{"formula": "monoclinic Sn4Ge3Si5", "sg": "Cm", "xc": "DFT (LDA)", "ΔHf [eV per atom]": 0.18}
{"formula": "rhombohedral ordered Cd0.75Zn0.25S0.25Se0.75", "sg": "R3m", "xc": "revTPSS", "remark": "doubtful: it includes the strain energy of another functional's geometry", "ΔHf [eV per atom]": -0.56}